First-principles data

- pristine In0.5Ga0.5As (110) facet, surface Ga atom (bonded to 3 As, and to O of the adsorbate; 0.5 Å below the adsorbate-free surface's top heavy atom) beside intact adsorbed O3, coverage 0.69 per nm²: HSE06 ΔSCF on r2SCAN+rVV10 geometries (remark: its lab check passed, but had no case like this; the alloy is an ordered stand-in; at best metastable, as a reacted form is lower) gallium 2p3/2 core-electron binding energy shift (ΔCEBE) from the same level in the substrate -0.51 eV
- OH-terminated bixbyite In2O3(111) with a bridging OH density of 3.4 nm⁻², Ga atom (in C4H10Ga; bonded to 2 C, and to 2 O of the surface) of the adsorbed product of the step O-H* + GaEt3 → O-GaEt2* + C2H6, coverage 0.56 per nm²: PBEsol ΔSCF on r2SCAN+rVV10 geometries (remark: not checked against measurements; the product may have lower forms) Ga 2p3/2 core-level shift (CLS) vs. gas-phase TEGa Ga bonded to 3 C -1.86 eV
- bare Pt(111) surface, Ga atom (in CH3Ga; bonded to C, and to 3 Pt of the surface) of reacted GaMe3 (split into CH3Ga (on Pt) and 2 × CH3 (on Pt)), coverage 0.94 per nm²: PBEsol ΔSCF on r2SCAN+rVV10 geometries (remark: not checked against measurements; other products may be lower) work-function-corrected Ga 2p3/2 core-level shift relative to Ga bonded to 3 C in gaseous GaMe3 (adsorbate-free surface Φ added) -0.99 eV